Computed values

amorphous Ga-Zn-O with Ga:Zn = 2:1, O atom (bonded to 2 Ga and 1 Zn; 2.84 Å from the defect) at an O vacancy holding one H (charge +1; as H on metal; the missing O was bonded to 3 Ga; nearest metals Ga at 1.8 Å, Ga at 2.0 Å, Ga at 2.3 Å, Zn at 3.2 Å and Ga at 3.3 Å) by HSE06 on r2SCAN geometries (remark: such values missed their lab check; a learned potential made the glass) → electric quadrupole coupling constant C_Q of the O-17 nucleus 4.51 MHz
HfO2 in Pca21, vacancy of Hf, net spin 1 μB at charge -3 and 0 μB at charge -4, in a metastable form at charge -4 by HISS (remark: one charge is never the lowest (negative U); such values missed their lab check) → lattice relaxation energy in charge state -3, starting from the relaxed structure of charge state -4 1.69 eV, S_HR in charge state -3, from the geometry of charge state -4 51, energy of the effective phonon mode at charge -3, 1D configuration coordinate for the -3/-4 transition 30 meV, lattice relaxation energy in charge state -4, starting from the relaxed structure of charge state -3 1.78 eV, S_HR in charge state -4, from the geometry of charge state -3 51, energy of the effective phonon mode at charge -4, 1D configuration coordinate for the -3/-4 transition 31 meV
bare Cu(100), ordered monolayer of the phosphonic acid C12H27O3P (R-PO(OH)2 → RPO3* + H2, R = dodecyl), 4.51 molecules per nm², 2 per cell by r2SCAN+rVV10 on rev-vdW-DF2 geometries (remark: this kind of calculation missed its lab check; such changes were mostly too negative) → work function difference (coated minus uncoated) 0.07 eV
HfO2/nitrided SiO2 on Si(001), Si dangling bond (backed by three Si) (charge +1; 1.3 Å into the Si from the Si/SiO2 interface at the channel's upper face; nearest its centre are Si at 0.0 Å, Si at 2.3 Å and Si at 2.3 Å) in a stack by PBEsol on HSE06 geometries (remark: atoms' shifts narrowly missed their lab check; one small model of the interface) → initial-state Si 2p BE with the defect minus that without it, for one atom 0.0 Å from the defect center 1.38 eV, defect-induced initial-state Si 2p binding-energy shift for one atom 2.3 Å from the defect center (3rd highest value among 3 site types at that distance) 0.27 eV, change in Si 2p binding energy on introducing the defect (initial-state model, single-atom value, 2nd highest among 3 kinds of site 2.3 Å from the defect centre) 0.39 eV, defect-induced Si 2p BE shift without final-state effects (one atom 2.3 Å from the defect center, maximum signed value of the 3 site types there) 0.72 eV, initial-state O 1s BE with the defect minus that without it, for one atom 2.8 Å from the defect center 0.38 eV, initial-state contribution to the defect-induced Si 2p binding-energy shift ΔE_B of an individual atom 3.0 Å from the defect center (algebraically lower of 2 distinct shifts at that distance) 0.39 eV
W at the Se site of a free-standing 2H-phase Janus WSSe monolayer by dielectric-dependent range-separated hybrid r2SCAN (remark: such values missed their lab check) → acceptor ionization energy (0/−) 2.16 eV, (0/−) thermodynamic transition level below the conduction band edge 0.61 eV, ε(0/-1) vs. vacuum -3.96 eV
cubic Al3Sc (scandium trialuminide) in Pm-3m, no. 221, freestanding 1.89 nm thick membrane with (111) surface orientation, made, 8 atomic layers, 300 K, current along [1-21] by r2SCAN (remark: not checked against measurements) → ballistic Landauer conductance per unit width at μ − E_F = -0.2 eV 10.8 G₀/nm, ballistic Landauer conductance per unit width at μ − E_F = -0.1 eV 10.8 G₀/nm, ballistic Landauer conductance per unit width at μ − E_F = +0.1 eV 8.41 G₀/nm, ballistic Landauer conductance per unit width at μ − E_F = +0.2 eV 8.92 G₀/nm
thermally activated ALD of Ir on the (111) face of iridium by dosing bis(ethene)(cyclopentadienyl)iridium and then H2O, doses: 10 Pa for 2 s then 100 Pa for 10 s, with 5 s purges by a mean-field microkinetic model on rev-vdW-DF2 (worse than guessing on published processes) (remark: this model missed its lab check; the model has no sink for the precursor's carbon, so any that stays limits growth; no sign that the precursor is stable; the precursor may go on decomposing, so the real window may end far lower; the film may be impure) → upper bound of the ALD temperature window, 50–400 °C scan 400 °C
SiO2, recoiling O atom, α-quartz structure, bonded to 2 Si, 180-atom cell at 0 K, kicked along [-0.02 0.02 0.01 -1], 43° from pointing at a bonded neighbour, on a line that passes 1.1 Å from the Si atom 1.2 Å ahead, one trajectory after a recoil of 22.6 eV by PBEsol on r2SCAN geometries (remark: not checked against measurements) → excess potential energy ΔE_pot over the pristine lattice at the trajectory's highest-energy snapshot 16.49 eV
AlMe3 adsorbed on amorphous Al2O3 with 7.2 F per nm², coverage 0.90 per nm², intact by ωB97M-V//r2SCAN+rVV10 (remark: not checked against measurements; partly dissociated, with a bond stretched by over 18%; one small patch, and a learned potential made the glass; the surface is metastable, as it has a lower form; at best metastable, as a reacted form is lower in r2SCAN+rVV10; a bond of the surface opens) → binding energy relative to ½ Al2Me6(g) (negative = more stable than the free dimer) -0.95 eV
a-TiO2, reaction Ti-O + H2 → Ti-H + H-O of one molecule with one Ti-O bond, at one 1.87 Å bond picked for a low transition state, with the attacked Ti bonded to 5 O, and the leaving O to 3 Ti at angles of 101° and 124° to the bond by PBE0-D3(BJ) on r2SCAN+rVV10 geometries (remark: a learned potential made the glass) → theoretical Γ-point band gap of the cell before the molecule is introduced 4.96 eV, theoretical Γ–Γ gap of the periodic cell at the reactant-complex geometry 4.94 eV
the gas-phase dissociative electron attachment e⁻ + TeHEt → TeH⁻ + C2H5 by PBE0-D3(BJ)//ωB97X-D3(BJ) (remark: not checked against measurements) → thermodynamic threshold (T = 0 K) 0.12 eV
pair of neutral Li and Te atoms in vacuum, lowest electronic state found, relative to the separate atoms by scalar-relativistic CCSD(T) (remark: not checked against measurements) → V(r = 0.35 Å) 911.7 eV, V(r = 0.4 Å) 654.5 eV, V(r = 0.45 Å) 487.2 eV, V(r = 0.5 Å) 372.3 eV, V(r = 0.6 Å) 224.7 eV, V(r = 0.7 Å) 137.1 eV
amorphous indium gallium zinc oxide with an atomic ratio of In:Ga:Zn = 10:1:1, Zn atom (bonded to 4 O at 1.91 to 2.04 Å), defect-free, quenched sample 4 by LAK on r2SCAN geometries (remark: such values missed their lab check; a learned potential made the glass; the sign means little, as η is near 1) → ⁶⁷Zn NQCC (C_Q) -17.0 MHz
system of one CO molecule and an unsupported graphene layer with a naphthalene-like C10 unit cut out and each of the 8 rim atoms functionalized with one H, in its physisorption well by r2SCAN+rVV10 → distance d_CM along the surface normal from the sheet's mid-plane to the centre of mass 2.23 Å, in-plane distance from the molecule's centre of mass to the defect centre 0.40 Å, angle between the line from the molecule's O to its C and the normal that points away from the sheet 120 degrees, charge carried by the molecule according to Bader partitioning 0.00 e, closest C(molecule)···H(sheet) contact 2.87 Å, shortest distance from the molecule's C to the sheet's C 3.62 Å
tetragonal (P42/nmc) Hf0.5Zr0.5O2 with La on 12.5% of the cation sites, Si on 6.25% of the cation sites and compensating vacancies on 3.12% of the O sites, stress-free, one quasi-random Hf13Zr13La4Si2O62 cell by LDA (remark: not checked against measurements; the tetragonal cell is distorted, and is tetragonal only on average) → shortest pseudocubic lattice parameter 5.086 Å, second-longest pseudocubic lattice parameter 5.131 Å, long-axis lattice parameter of the pseudocubic cell 5.135 Å
m-zirconia, Pd(i) defect, in the lowest form on its migration path by r2SCAN (remark: not checked against measurements) → defect relaxation volume for q = 0 9.9 Å³